Computed values

| Compound | Symmetry | Theory | Result |
|---|---|---|---|
| orthorhombic MnTcO3 | No. 62 | r2SCAN+U | largest altermagnetic splitting 0.25 eV; mean altermagnetic splitting 0.038 eV; lead of the best altermagnetic order over the best other 10.0 meV per magnetic atom |
| tetragonal FeBrF2 | No. 136 | r2SCAN+U | largest altermagnetic splitting 0.58 eV; mean altermagnetic splitting 0.088 eV; lead of the best altermagnetic order over the best other 2.9 meV per magnetic atom |
| orthorhombic sodium iron trifluoride | No. 63 | r2SCAN+U | largest altermagnetic splitting 0.00 eV; mean altermagnetic splitting 0.000 eV; lead of the best altermagnetic order over the best other 0.0 meV per magnetic atom |
| monoclinic CuMnF6 | No. 13 | r2SCAN | largest altermagnetic splitting 0.03 eV; mean altermagnetic splitting 0.006 eV; lead of the best altermagnetic order over the best other 4.7 meV per magnetic atom |
| orthorhombic YMnO3 | Pnma | r2SCAN | largest altermagnetic splitting 0.07 eV; mean altermagnetic splitting 0.011 eV; lead of the best altermagnetic order over the best other 2.5 meV per magnetic atom |
| tetragonal SrCu2ZnO4 | No. 107 | r2SCAN | largest altermagnetic splitting 0.40 eV; mean altermagnetic splitting 0.166 eV; lead of the best altermagnetic order over the best other 1.2 meV per magnetic atom |
| MnSnAs2 | I-42d | r2SCAN | largest altermagnetic splitting 0.27 eV; mean altermagnetic splitting 0.038 eV; lead of the best altermagnetic order over the best other 10.9 meV per magnetic atom |
| orthorhombic perovskite NaOsO3 | - | r2SCAN | largest altermagnetic splitting 0.18 eV; mean altermagnetic splitting 0.030 eV; lead of the best altermagnetic order over the best other 64.2 meV per magnetic atom |
| LiNbO3-type FeInO3 | - | r2SCAN+U | largest altermagnetic splitting 0.32 eV; mean altermagnetic splitting 0.031 eV; lead of the best altermagnetic order over the best other 48.0 meV per magnetic atom |
| orthorhombic ferrous chloride | No. 36 | r2SCAN+U | largest altermagnetic splitting 0.08 eV; mean altermagnetic splitting 0.019 eV; lead of the best altermagnetic order over the best other 0.1 meV per magnetic atom |
| monoclinic MnSbO2F | No. 9 | r2SCAN+U | largest altermagnetic splitting 0.17 eV; lead of the best altermagnetic order over the best other 5.9 meV per magnetic atom |
| tetragonal Mo2ClF5 | No. 109 | r2SCAN+U | largest altermagnetic splitting 0.43 eV; mean altermagnetic splitting 0.071 eV; lead of the best altermagnetic order over the best other 7.0 meV per magnetic atom |